Computed values

compound; symmetry; functional; shear modulus G [GPa]; modulus of elasticity [GPa]
ThGeS; I4/mmm, no. 139; r2SCAN+rVV10; 65; 163